chalcopyrite CdGeP2 (I-42d) was studied in OFR2, where its formation energy equals -0.13 eV/atom. When CdGeP2 (I-42d) is measured, the formation enthalpy is -97.2 kJ/mol.
Li7TaO6 (#146) (uniaxially strained by -2.4% along [0001]) was studied in GW (G0W0 from PBE), where its computed smallest direct gap equals 6.962 eV.
Within DFT (r2SCAN), TaNb2Au6Al3 (#65) (remark: without LO-TO splitting) is found to have a highest zone-center phonon of 272 cm-1.
La2Co2PbSi (#99) was studied in DFT-PBEsol, where its lowest optical phonon at the zone centre (negative if imaginary) equals 72.52 cm⁻¹.
Cu2Si (#225) (at the lattice parameters of Cu2Ge) was studied in DFT (r2SCAN) (remark: without LO-TO splitting), where its highest zone-center phonon equals 288 cm-1.
Within MACE-MPA-0 (machine-learned potential), Ti2HfMo2 (#166) is found to have a bulk modulus of 150 GPa.
MgGeBi2 (I-42d) was studied in N12, where its shear modulus (Hill average) equals 12.07 GPa, its Young's modulus (Hill average) equals 32.36 GPa, its elastic constant C11 equals 45.71 GPa, its elastic constant C12 equals 28.92 GPa, its elastic constant C13 equals 28.45 GPa and its elastic constant C33 equals 41.68 GPa.
Rh2CuZn3 (#65) (at the lattice parameters of Rh2AgZn3) was studied in DFT-PBEsol, where its density of states within about 0.2 eV of the Fermi level equals 0.196 states/eV per atom.